Calculated properties

Within PBEsol, Te substituting for P (site 3 of 4) in Au3SnP7 [P21/m] (1 in 28) is found to have a density of states within about 0.4 eV of the Fermi energy of 0.189 states/eV per atom.

Within HSE06, a neutral O interstitial in Zr4AlN2 [Cmcm] (28 atoms per supercell) is found to have a density of states within about 0.4 eV of the Fermi energy of 0.305 states/eV per atom.

Within PBEsol, V8Ga2C3N3 [P-3m1] is found to have a density of states within about 0.4 eV of the Fermi energy of 0.601 states/eV per atom.

VCr3 [P4/mmm] was studied in rVV10, where its density of states within about 0.4 eV of the Fermi energy equals 0.637 states/eV per atom.